crystal	system	method	remark	pseudocubic lattice parameter, shortest axis [Å]	intermediate pseudo-cubic cell parameter [Å]	longest pseudocubic lattice parameter [Å]
tetragonal (P42/nmc) Hf0.5Zr0.5O2 with Ge on 6.25% of the cation sites and uncompensated vacancies on 1.56% of the O sites	stress-free, one quasi-random Hf15Zr15Ge2O63 cell	r2SCAN+rVV10	not checked against measurements; the tetragonal cell is distorted, and is tetragonal only on average	5.063	5.066	5.194
vacancy-compensated Al-doped Pca2₁ ZrO₂, Al on 6.25% of cation sites and vacancies on 1.56% of O sites	clamped to the polar phase's (001) plane at +1% biaxial strain, in its own lowest orientation, one quasi-random Zr30Al2O63 cell	DFT-PBEsol	not checked against measurements	5.007	5.084	5.293
tetragonal (P42/nmc) HfO2 with La on 6.25% of the cation sites, Gd on 6.25% of the cation sites and compensating vacancies on 3.12% of the O sites	stress-free, one quasi-random Hf28La2Gd2O62 cell	DFT-PBEsol	not checked against measurements; the tetragonal cell is distorted, and is tetragonal only on average	5.108	5.112	5.177
antipolar orthorhombic Pbca ZrO₂ with a barium cation fraction of 3.12% and a compensating oxygen-vacancy concentration of 1.56% of O sites	clamped to the polar phase's (111) plane at +2% biaxial strain, in its own lowest orientation, one quasi-random Zr31BaO63 cell	DFT (LDA)	not checked against measurements	5.052	5.100	5.274